Relaxed structures from a DFT study of the aqueous equilibrium [Sc(C3H3O4)(H2O)5]²⁺ ⇌ [Sc(C3H2O4)(H2O)4]⁺ + H2O + H⁺; ligand, in any protonation state: malonate

They can include metastable forms and fragments. Learned potentials proposed many of the starting structures.

A dissolved species (3 C, 17 H, 11 O and 1 Sc atoms, charge +2, singlet), relaxed in B3LYP-D4 in a continuum of water:
32
pbc="F F F"
Sc -0.183 -1.04 0.318
O -0.048 2.478 -2.117
C 0.709 3.266 -1.573
O 1.026 4.434 -2.119
C 1.403 3.055 -0.247
C 0.745 1.983 0.606
O 0.859 0.781 0.186
O 0.14 2.309 1.647
H 2.435 2.744 -0.482
H 1.453 4.011 0.289
O -1.022 -2.663 1.655
O -1.106 -2.733 -0.923
O -0.551 -0.196 -1.768
O 1.619 -1.597 1.597
O -0.497 -0.13 2.362
O -2.293 -0.33 0.327
O 1.459 -1.875 -0.979
H -0.967 -3.572 1.317
H -2.846 -0.441 -0.463
H -2.072 -2.817 -0.868
H -1.358 -0.395 -2.265
H 2.363 -1.595 -0.765
H -0.363 0.857 2.275
H 1.439 -1.399 2.531
H -1.325 -0.271 2.844
H -0.714 -2.701 2.575
H 1.321 -1.631 -1.91
H -0.385 0.772 -1.855
H 1.926 -2.518 1.575
H 0.588 4.525 -2.988
H -0.894 -2.774 -1.869
H -2.862 -0.534 1.086

A dissolved species (3 C, 13 H, 9 O and 1 Sc atoms, charge +2, singlet), relaxed in B3LYP-D4 in a continuum of water:
26
pbc="F F F"
Sc -0.98 0.596 0.084
O 2.183 -1.487 -1.574
C 2.867 -1.698 -0.584
O 4.001 -2.378 -0.625
C 2.533 -1.224 0.816
C 1.218 -0.495 0.8
O 1.167 0.74 0.51
O 0.124 -1.116 0.954
H 2.49 -2.1 1.481
H 3.343 -0.563 1.159
O -0.219 -0.124 -1.813
O -1.566 1.227 2.065
O -2.667 1.319 -1.104
O -2.492 -0.944 0.356
O -0.533 2.706 -0.186
H 4.189 -2.668 -1.54
H -0.822 -0.538 -2.452
H 0.627 -0.635 -1.831
H -1.777 0.589 2.766
H -1.147 1.992 2.492
H -3.3 0.711 -1.521
H -2.574 2.074 -1.71
H -2.293 -1.704 0.927
H -3.439 -0.753 0.458
H 0.275 3.066 0.215
H -1.206 3.405 -0.143

A dissolved species (3 C, 15 H, 10 O and 1 Sc atoms, charge +2, singlet), relaxed in B3LYP-D4 in a continuum of water:
29
pbc="F F F"
Sc 0.844 -0.036 0.734
O -3.836 0.097 -3.209
C -3.028 0.139 -2.306
O -2.486 -0.971 -1.779
C -2.574 1.419 -1.639
C -1.094 1.425 -1.286
O -0.778 0.932 -0.145
O -0.269 1.874 -2.103
H -3.168 1.518 -0.716
H -2.812 2.25 -2.312
O 0.063 -1.564 -0.608
O 0.701 -1.629 2.262
O -0.35 0.799 2.402
O 2.664 -1.283 0.33
O 2.368 0.993 1.947
O 1.853 1.097 -0.806
H -2.846 -1.76 -2.231
H -0.83 -1.452 -0.992
H 0.218 -2.513 -0.486
H -0.118 -1.741 2.772
H 1.023 -2.522 2.057
H 0.009 0.886 3.3
H -0.845 1.614 2.217
H 3.194 -1.591 1.084
H 2.615 -2.03 -0.289
H 2.393 0.86 2.908
H 3.292 0.997 1.646
H 1.195 1.472 -1.463
H 2.604 0.719 -1.289

A dissolved species (3 C, 11 H, 8 O and 1 Sc atoms, charge +2, singlet), relaxed in B3LYP-D4 in a continuum of water:
23
pbc="F F F"
Sc 0.835 -0.149 -0.033
O -1.11 -0.883 0.479
C -2.215 -0.324 0.473
O -3.281 -0.93 0.924
C -2.473 1.051 -0.065
C -1.332 2.06 0.055
O -0.123 1.601 -0.051
O -1.593 3.251 0.196
H -2.656 0.917 -1.149
H -3.394 1.459 0.368
O 2.824 0.458 -0.556
O 1.398 -2.22 0.104
O 0.49 -0.407 -2.136
O 1.408 0.118 2.016
H 2.088 -0.416 2.459
H 0.949 -1.067 -2.681
H 3.118 0.665 -1.459
H 2.261 -2.581 -0.157
H 1.392 0.986 2.453
H 3.444 0.883 0.059
H 0.782 -2.967 0.194
H -3.067 -1.838 1.224
H 0.256 0.335 -2.719

A dissolved species with 12 outer waters (3 C, 37 H, 21 O and 1 Sc atoms, charge +2, singlet), relaxed in B3LYP-D4 in a continuum of water:
62
pbc="F F F"
Sc 0.679 0.263 -0.065
O 3.746 -1.769 -2.028
C 4.526 -2.017 -1.114
O 5.638 -2.694 -1.277
C 4.31 -1.572 0.322
C 2.995 -0.85 0.436
O 2.911 0.39 0.203
O 1.923 -1.492 0.651
H 4.329 -2.461 0.97
H 5.144 -0.914 0.607
O 1.294 -0.413 -2.03
O 0.276 0.614 1.992
O -1.066 1.02 -1.147
O -0.762 -1.35 0.086
O 1.079 2.386 -0.231
H 5.766 -2.986 -2.242
H 0.605 -0.94 -2.529
H 2.147 -0.898 -2.105
H -0.091 -0.138 2.548
H -0.157 1.445 2.319
H -1.731 0.426 -1.585
H -0.982 1.843 -1.687
H -0.509 -2.14 0.616
H -1.705 -1.131 0.326
H 1.267 2.942 0.579
H 0.555 2.943 -0.847
O -2.79 2.007 0.865
H -3.426 2.638 0.452
H -2.146 1.782 0.16
O -2.92 -0.693 -2.095
H -3.294 -0.886 -1.208
H -3.652 -0.349 -2.629
O -0.619 -1.822 -3.236
H -0.677 -1.713 -4.197
H -1.476 -1.494 -2.885
O -3.308 -0.726 0.674
H -3.469 -1.131 1.555
H -3.27 0.245 0.834
O -0.573 3.465 -2.157
H -0.218 3.659 -3.039
H -1.248 4.141 -1.99
O -1.049 2.851 2.735
H -1.436 2.85 3.623
H -1.788 2.649 2.101
O -0.657 -1.393 3.463
H -1.636 -1.468 3.427
H -0.336 -2.178 2.97
O 1.397 3.837 1.971
H 0.497 3.656 2.328
H 1.423 4.792 1.804
O 6.095 -3.476 -3.726
H 6.02 -4.44 -3.818
H 5.448 -3.117 -4.356
O 0.281 -3.339 1.697
H 1.15 -3.006 1.391
H 0.297 -4.303 1.603
O -4.596 3.76 -0.248
H -4.333 4.688 -0.144
H -4.693 3.641 -1.206
O -3.458 -1.736 3.255
H -3.716 -2.662 3.388
H -4.014 -1.231 3.869

A dissolved species with 12 outer waters (3 C, 39 H, 22 O and 1 Sc atoms, charge +2, singlet), relaxed in B3LYP-D4 in a continuum of water:
65
pbc="F F F"
Sc 0.116 0.121 -0.092
O -4.835 0.549 -3.296
C -4.106 0.638 -2.324
O -3.75 -0.419 -1.596
C -3.549 1.956 -1.825
C -2.039 1.948 -1.591
O -1.622 1.208 -0.64
O -1.298 2.647 -2.313
H -4.034 2.159 -0.855
H -3.825 2.74 -2.536
O -0.986 -1.191 -1.45
O 0.33 -1.801 1.039
O -0.996 0.479 1.764
O 1.775 -0.865 -1.197
O 1.695 0.748 1.327
O 0.981 1.781 -1.237
H -4.151 -1.288 -1.947
H -1.918 -0.912 -1.543
H -1.01 -2.179 -1.37
H -0.528 -2.224 1.292
H 0.823 -2.501 0.557
H -0.57 0.156 2.591
H -1.92 0.132 1.718
H 2.664 -0.592 -0.866
H 1.768 -1.85 -1.182
H 1.572 0.34 2.223
H 2.613 0.54 1.012
H 0.236 2.249 -1.707
H 1.576 2.498 -0.856
O 2.588 3.703 -0.412
H 3.454 3.321 -0.672
H 2.562 3.691 0.572
O 0.809 -0.094 3.721
H 1.006 -0.95 4.129
H 0.916 0.59 4.429
O 1.032 1.938 5.517
H 0.797 1.716 6.431
H 1.932 2.297 5.577
O -1.247 -3.851 -1.032
H -1.676 -3.721 -0.152
H -1.866 -4.359 -1.577
O 3.982 0.133 0.071
H 4.705 -0.409 0.418
H 4.394 0.876 -0.439
O 2.86 1.397 -3.316
H 2.141 1.416 -2.646
H 2.975 0.458 -3.526
O -2.093 -2.994 1.42
H -2.324 -3.515 2.203
H -2.699 -2.212 1.414
O -3.444 -0.627 1.252
H -4.274 -0.438 1.715
H -3.614 -0.442 0.305
O 1.45 -3.55 -0.775
H 2.042 -4.308 -0.659
H 0.554 -3.904 -0.976
O 4.698 2.224 -1.481
H 4.161 1.946 -2.267
H 5.581 2.449 -1.811
O -4.659 -2.734 -2.337
H -3.992 -3.394 -2.086
H -4.756 -2.832 -3.299
O 2.134 3.367 2.294
H 2.925 3.309 2.85
H 1.932 2.438 2.047

A dissolved species with 12 outer waters (3 C, 41 H, 23 O and 1 Sc atoms, charge +2, singlet), relaxed in B3LYP-D4 in a continuum of water:
68
pbc="F F F"
Sc 0.22 0.284 -0.631
O -3.513 -0.126 1.742
C -3.86 0.915 1.176
O -3.941 2.066 1.79
C -4.187 0.951 -0.294
C -2.928 0.817 -1.15
O -1.809 0.942 -0.558
O -3.064 0.6 -2.374
H -4.692 1.888 -0.568
H -4.855 0.113 -0.54
O -0.432 -1.863 -0.581
O 0.364 2.223 0.553
O 1.77 -0.976 -1.803
O 2.018 -0.062 0.721
O -0.504 0.023 -2.788
O -0.633 -0.218 1.533
O 1.215 1.796 -1.838
H -3.613 2.02 2.761
H -0.483 -2.293 -1.473
H -1.319 -2.044 -0.171
H 0.112 2.25 1.501
H 1.192 2.743 0.468
H 2.017 -1.819 -1.395
H 2.625 -0.575 -2.095
H 2.171 -1.032 0.786
H 1.973 0.248 1.663
H -0.45 -0.902 -3.103
H -1.469 0.251 -2.824
H -1.596 -0.364 1.542
H -0.235 -0.92 2.105
H 1.557 1.616 -2.752
H 1.826 2.446 -1.42
O 1.731 -2.823 0.872
H 0.917 -2.713 0.33
H 2.158 -3.641 0.577
O -0.886 -2.722 -3.096
H -0.662 -3.564 -3.519
H -1.874 -2.693 -3.001
O 4.352 1.185 -0.1
H 3.583 0.672 0.251
H 5.084 1.025 0.514
O -2.975 2.153 4.181
H -3.193 1.394 4.745
H -2.007 2.068 3.987
O -2.955 -2.373 0.248
H -3.283 -1.621 0.795
H -3.133 -3.176 0.761
O 2.737 3.364 -0.226
H 3.504 2.751 -0.125
H 3.092 4.249 -0.392
O 0.676 -1.938 3.2
H 1.119 -2.47 2.497
H 0.222 -2.566 3.781
O 1.992 0.474 3.404
H 2.873 0.452 3.808
H 1.6 -0.413 3.571
O -3.503 -2.273 -2.501
H -3.406 -2.358 -1.526
H -3.499 -1.307 -2.643
O 4.167 0.099 -2.588
H 4.413 0.51 -1.722
H 4.869 -0.533 -2.802
O 2.396 1.416 -4.226
H 3.136 0.922 -3.804
H 1.953 0.77 -4.796
O -0.452 1.903 3.212
H 0.401 1.707 3.646
H -0.623 1.073 2.704
